| Crystal | System | Method | Remark | ΔE_seg(Be) relative to the middle of the film, < 0 if favorable [eV per Be] |
|---|---|---|---|---|
| (100)-cut slab of B1-MgO (Fm-3m) with 7 cationic layers and vacuum on both sides | 3×3 cell, bare, doped with 1 Be for Mg per 79 Å² cell, dopants in the outermost cation layer | r2SCAN+rVV10 | this method missed its lab check | -0.229 |